Simulation summary

rhombohedral NiFeSi<sub>2</sub> (R3, rhombohedral) | PBE | magnetic moment per atom 0.00 μB/atom
orthorhombic In<sub>4</sub>Pt<sub>2</sub>Lu<sub>5</sub> (Pbam, orthorhombic) | r2SCAN | V/N 22.9 Å^3/atom
triclinic (C<sub>6</sub>H<sub>8</sub>O<sub>2</sub>)(Cl<sub>2</sub>) (P-1, triclinic) | r2SCAN+D4 | crystallographic density D<sub>x</sub> 1.51 g/cm^3 | energy relative to competing phases 274 meV atom⁻¹
cubic Rh<sub>3</sub>NaO<sub>4</sub> (Pm-3n, cubic) | PBE | largest site-resolved magnetic moment 0.33 μB | magnetic polarization J 0.22 T | magnitude of the spin polarisation of the Fermi-level density of states 41 % | energy by which FM order is favored over the best competing order 4 meV per magnetic atom
cubic NiCu<sub>2</sub>O<sub>4</sub> (Fd-3m, cubic) | r2SCAN | V/N 9.9 Å^3/atom
cubic dicesium telluride (Cs<sub>2</sub>Te) (Fm-3m, cubic) | r2SCAN | electronic dielectric permittivity ε<sub>el</sub> (r2SCAN meta-GGA) 3.29
ZrIrBe (P-62m) | r2SCAN | crystallographic density D<sub>x</sub> 11.23 g/cm^3 | energy relative to competing phases -73 meV atom⁻¹ | cohesive energy E<sub>c</sub> 6.38 eV/atom | D(E<sub>F</sub>) 0.45 per eV per atom
Cs3RbSn4 (Cc) | r2SCAN | V/N 48.2 Å^3/atom